- tetragonal NpAsSe in P4/nmm: SOGGA near-Fermi-level density of states (DOS, window half-width ≈ 0.4 eV) 1.916 states/eV per atom, spin polarization near the Fermi level 88.75 %, largest on-site spin moment 3.549 μB
- Ta2WMoN4 in P3m1, neutral Ta-on-Mo antisite, 32-atom cell: LDA near-Fermi-level density of states (DOS, window half-width ≈ 0.4 eV) 0.286 states/eV per atom
- tetragonal NiFeCaAs<sub>2</sub> in I-4m2, (100) facet, 4.0 Å thick film: r2SCAN (remark: not the ground state) ⟨d<sub>NN</sub>⟩ 2.409 angstrom, slab thickness d between the centres of the outermost atoms 4.497 angstrom, closest atom–atom distance 2.256 angstrom
- SrRh6GeAs3 in P-6m2, neutral Ge-on-As antisite, 33-atom cell, from the pure elements: PBEsol ΔE<sub>f</sub> -0.1 eV
- trigonal Zn<sub>3</sub>Cd<sub>2</sub>MgO<sub>6</sub> in P31m: r2SCAN atomic volume 13 A^3/atom
- Sn2NiF6 in P-3, (10-10) surface, 10.1 Å film: PBEsol surface energy σ 0.3 J/m2
- rhombohedral Al<sub>2</sub>Cu<sub>3</sub>Pt<sub>2</sub> in R3m, (11-20) facet, 5.5 Å thick film: r2SCAN ⟨d<sub>NN</sub>⟩ 2.487 angstrom, slab thickness d between the centres of the outermost atoms 4.289 angstrom, closest atom–atom distance 2.421 angstrom
- tetragonal MnSrSi in P4/nmm, (100) facet, 3.9 Å thick film: PBEsol+SOC near-Fermi-level density of states (DOS, window half-width ≈ 0.2 eV) 0.829 states/eV per atom, largest on-site spin moment 2.658 μB, maximum absolute site-resolved orbital moment m<sub>orb</sub> 0.014 μB
- Mg2Nb2O7 in C2/m, (010) surface, 8.7 Å film: N12-SX calculated band-gap energy 5.5 eV
- tetragonal In<sub>2</sub>Cu<sub>2</sub>Pd<sub>2</sub>TiZr in P-4m2, Hf substitutional on Zr, 1/4 substitution: PBEsol substitutional energy 0.2 eV
- monoclinic Ga<sub>4</sub>In<sub>2</sub>Te<sub>3</sub>S<sub>3</sub> in Cm: rev-vdW-DF2 atomic volume 27 A^3/atom
- tetragonal CdPb<sub>2</sub>S<sub>2</sub>Se in I4/mmm, P substitutional on S, x_P = 10%: r2SCAN length of lattice vector a 4.165 angstrom, lattice constant c 17.51 angstrom, average distance from the dopant site to its 6 nearest neighbors 2.879 angstrom, volumetric strain based on volume per atom -0.918 %
- tetragonal Zn<sub>2</sub>CdO<sub>3</sub> in I-4m2, (100) facet, 6.6 Å thick film: HISS CBM depth below vacuum 4.0 eV
- WVS4 in P-3m1: LDA near-Fermi-level density of states (DOS, window half-width ≈ 0.4 eV) 0.389 states/eV per atom, spin polarization near the Fermi level -2.51 %, largest on-site spin moment 0.306 μB
- monoclinic CaSr<sub>6</sub>Ba<sub>2</sub> in C2/m, (100) facet, 6.2 Å thick film: r2SCAN electron work function 2.5 eV
- orthorhombic VAgK<sub>2</sub>S<sub>4</sub> in Fddd, (010) facet, 12.8 Å thick film: HSE06 surface energy σ 0.2 J/m2